With LAK, we obtain for RuRh3 in Imm2, #44 (remark: doubtful: it includes the strain energy of another functional's geometry) a mixing energy relative to Ru and Rh in the P63/mmc structure of 16.80 meV per atom.

With DFT (PBE), we obtain for PtSTe in P3m1, #156 (remark: doubtful: it includes the strain energy of another functional's geometry) a ΔE_f of -0.3 eV atom⁻¹.

Calculations on Sr2ZrPbO6 in Fm-3m, #225 with DFT (PBE) yield a B_0 of 133 GPa.

With DFT (PBEsol), we obtain for a Hf dopant on a Zr site in zirconium(III) nitride in P63/mmc, #194 (25% Hf doping) a density of states N(E) averaged over approximately E_F ± 0.4 eV of 0.278 states/eV per atom.

With PET-MAD-S 1.6 (machine-learned potential), we obtain for an ultrathin sheet of HfZrSe2Te2 in C2/m, #12 (1-layer-thick film) (remark: doubtful: it includes the strain energy of another functional's geometry) a ΔE_f of -1.3 eV atom⁻¹.

Calculations on antiperovskite Mn3GaC in Pm-3m with AM05 (remark: doubtful: the k-mesh, or the interpolation on it, may be too coarse) yield a density of states N(E) averaged over approximately E_F ± 0.4 eV of 0.951 states/eV per atom and a spin polarization around the Fermi energy of -28.54 %.

With rev-vdW-DF2, we obtain for a S dopant on an As site (site 2 of 3) in In2Al3As5 in Cm, #8 (1 out of 15) (remark: doubtful) an energy of substitution of -0.1 eV.

Calculations on the PdAuSn8 (010) surface in C222, #21 (5.8 Å thick film) with DFT-LDA yield a vacuum work function of 4.2 eV.

With DFT (PBEsol), we obtain for the (010) surface of GeSnO4 in Cmmm (13.3 Å film) a surface formation energy of 1.1 J m-2.

Calculations on CdHgZnS3 in Cm, #8 with PBE+D3 yield an electron effective mass m* of 0.10 m_0.

Calculations on GaInP2 in Pm, #6 with DFT (PBEsol) yield a crystal density of 4.519 g/cc, an avg. NN distance r_NN of 2.410 Å, an a of 8.003 Å, a b lattice parameter of 3.993 Å, a cell parameter along the c axis of 11.34 Å and a ∠(a, c) of the conventional cell of 90.06 degrees.

Calculations on the Ag2Cd (001) surface in Immm, #71 (13.5 Å thick film) with optB88-vdW (remark: doubtful: it includes the strain energy of another functional's geometry) yield a surface formation energy of 1.0 J m-2.

Calculations on a Si dopant on a Sb site (site 4 of 4) in Al3AsSb2 in P3m1, #156 (6.25% Si doping) with HSE06 hybrid DFT yield a calculated widest DOS gap near the Fermi level E_F of 0.936 eV and a calculated occupied-unoccupied gap of 0.000 eV.

With DFT (PBE), we obtain for Ti3Co2NiSi2Ge in Pm, #6 an atomic volume of 13 A^3/atom.

Calculations on neutral H in an interstitial position in ZrCuSiP in P4/nmm, #129 (relative to the pure elements, supercell of 32 atoms) with PET-OMat-S (machine-learned potential) yield an E_f of 0.7 eV.

Calculations on Li4Ag2PbBi in R3m, #160 with PET-OMAD-S (machine-learned potential) (remark: without LO-TO splitting) yield a highest phonon wavenumber at q = 0 (without LO–TO splitting) of 310 cm-1.